First-principles data

r2SCAN+rVV10 gives a lone Cu adatom on a double pseudomorphic Zn layer supported on Cu(100) (remark: this method missed its lab check on metal adatoms; a lower site may have been missed; probably depends on the cell's size; the added element's arrangement is assumed; one such structure, met by chance) an adsorption energy from the free atom, once it has entered or rearranged the surface of -4.293 eV.